{"compound": "C49 zirconium disilicide", "system": "neutral boron interstitial defect, Si-rich environment, 30 atoms per supercell", "method": "GGA-PBEsol", "E_f [eV]": 2.45}
{"compound": "monoclinic Nb2ZrTiO8", "space_group": "Pm", "method": "MACE-MPA-0 (machine-learned potential)", "volume [Å³/atom]": 11.1}
{"compound": "monoclinic strontium zinc tungstate", "space_group": "P21/c", "system": "(010) surface plane, film thickness 8.4 Å", "method": "PBE0@PBE", "ionization potential [eV]": 7.53}
{"compound": "ZrO2", "space_group": "Pca21", "system": "(100) surface, 8.0 Å film", "method": "PBE0@PBE", "ionization potential [eV]": 8.75}
{"compound": "alpha-anhydrous magnesium sulfate", "method": "MACE-MPA-0 (machine-learned potential)", "ΔEf [eV/atom]": -2.10, "lab value": "formation enthalpy = -1284.9 kJ/mol, or -2.2195 eV/atom (298 K)"}
{"compound": "trigonal LaY2Al3O9", "space_group": "P-3m1", "method": "GGA-PBE", "density [g/cm^3]": 5.694, "average nearest-neighbour interatomic distance [Å]": 2.011, "cell parameter a [Å]": 5.301, "c lattice constant [Å]": 6.491, "mean interatomic distance between lanthanum and its 12 nearest neighbouring atoms [Å]": 2.671, "mean interatomic distance between yttrium and its 12 nearest neighbouring atoms [Å]": 2.640}
{"compound": "willemite-II Si3N4", "space_group": "I-43d", "system": "O substituting for N, 1 in 16", "method": "GGA-PBEsol", "calculated largest energy gap near the Fermi level [eV]": 3.474, "calculated highest occupied to lowest unoccupied eigenvalue gap [eV]": 0.000, "lab value": "undoped Si3N4 (amorphous): band gap = 5.0 eV (stoichiometric)"}
{"compound": "L10 MnGa", "space_group": "P4/mmm", "method": "GGA-PBE", "volume [Å³/atom]": 13.4}
{"compound": "trigonal Cs5RbCl6", "space_group": "P-3m1", "system": "neutral hydrogen interstitial defect, 36 atoms per supercell", "method": "GGA-PBEsol", "net μ_spin per cell [Bohr magnetons]": 1}
{"compound": "PbSnSTe", "space_group": "R3m", "system": "(11-20) surface, 6.6 Å film", "method": "PET-OMAD-S (machine-learned potential)", "E_surf [J/m^2]": 0.49}
{"compound": "3R-molybdenum(IV) selenide", "system": "nanosheet, 1L", "method": "rev-vdW-DF2", "EA [eV]": 3.87}
{"compound": "tetragonal TiTaNbC3", "space_group": "I4mm", "system": "(110) surface plane, film thickness 8.9 Å", "method": "PET-MAD-S 1.6 (machine-learned potential)", "E_surf [J/m^2]": 1.62}